First-principles data

WC predicts that KBi<sub>2</sub>NbO<sub>6</sub> (R3) (remark: doubtful) has a hole mass (harmonic mean over directions) of 2.478 m_e.